Simulation summary

With ωB97M-V/SMD//B3LYP-D4 with no outer waters and a literature proton hydration energy, we obtain for the aqueous half-reaction [MoO2F3(OH)]²⁻ + e⁻ ⇌ [MoO2F3(OH)]³⁻ (remark: this method missed its lab check; the method's mean absolute error on like measurements is 0.49 V) a standard-state reduction potential referenced to SHE of -1.08 V. With B2GP-PLYP-D3(BJ)//ωB97X-D3(BJ), we obtain for the gas-phase ion-pair formation e⁻ + MoCl3(PMe3)2 → MoCl2(PMe3)2⁺ + Cl⁻ + e⁻ (remark: not checked against measurements; a ground state's spin is unsure) a thermochemical threshold Eth(0 K) of 6.03 eV. Calculations on Si3Ge (P-4m2) with In on 1.56% of the Ge sites (1.9×10²⁰ cm⁻³) (ordered alloy, periodic array of neutral dopants, at the undoped r2SCAN lattice, no spin-orbit coupling) with r2SCAN (remark: not checked against measurements) yield a penetration of the Fermi level into the valence band of the impurity-free host with as many holes in a uniform negative background of 0.124 eV. Calculations on cyclo[CCCHCHCH] adsorbed on Al-terminated γ-TiAl(110) with rev-vdW-DF2 yield a net Bader charge of the adsorbate of -2.31 e, an adsorption-induced work function change at a coverage of one adsorbate per 1.37 nm² of -0.36 eV and a highest harmonic wavenumber of the adsorbate of 3128 cm-1. With r2SCAN+rVV10, we obtain for Se(SiMe3)2 adsorbed on bare Cu(111) (coverage 0.67 per nm², reacted: split into SeSiC3H9 (on Cu) and SiC3H9 (on Cu), 1 Se-Si bond opened) (remark: this method missed its lab check; other products may be lower) a reactive adsorption energy relative to the gas-phase molecule (negative = exothermic) of -1.97 eV. Calculations on a free-standing (010) slab of monoclinic (P21/c) ZrO2 with 6 cation layers (after adsorption of 2 HF per 27 Å² on each of the two surfaces) with r2SCAN+rVV10 (remark: not checked against measurements; sensitive to the arrangement of H) yield an absolute vacuum-level difference between the two surfaces of 0.00 eV and an ionisation energy minus that of the adsorbate-free film (taken from the bulk valence band edge, mean of both sides) of -0.47 eV. With HSE06 at r2SCAN's lattice, we obtain for Si on C's site next to vanadium (V, which isn't a vacancy) on Si's site in 4H-SiC (P63mc) (4H polytype, charge +2, Cs symmetry) a minimum Si-C bond distance at the defect site of 1.766 Å. With r2SCAN+rVV10, we obtain for a free-standing (10-10) film of 6 cation layers cut from wurtzite (P63mc) ZnO (2×1 cell, with 1 NH3 taken up on each face per 34 Å² cell) (remark: not checked against measurements; sensitive to the arrangement of H) a mean cation q_Bader (cation layer 1 from the higher-E_vac face) of 1.24 e, a mean cation q_Bader (cation layer 2 from the higher-E_vac face) of 1.26 e, a mean cation q_Bader (cation layer 3 from the higher-E_vac face) of 1.27 e, a mean cation q_Bader (cation layer 4 from the higher-E_vac face) of 1.27 e, a mean cation q_Bader (cation layer 5 from the higher-E_vac face) of 1.26 e and a mean cation q_Bader (cation layer 6 from the higher-E_vac face) of 1.24 e.